| crystal | case | method | remark | ⁷¹Ga NMR quadrupolar coupling parameter C_Q [MHz] | EFG asymmetry parameter η |
|---|---|---|---|---|---|
| amorphous InGaZnO4 of low density (5.53 g/cm³) | Ga atom (with a share of the trapped electrons; neighbours O at 1.80 and 1.89 Å; nearest metal Ga at 2.46 Å; 3.21 Å from the defect) at interstitial H (charge -1; as a hydroxyl; nearest metals Zn at 2.4 Å, Ga at 2.5 Å, In at 2.5 Å, In at 2.8 Å and Ga at 3.2 Å) | r²SCAN | such values missed their lab check; a learned potential made the glass; metals trap two of the electrons, and in HSE06 such forms are almost never as stable as charge +1; includes a lasting rearrangement of the glass | 58.6 | 0.79 |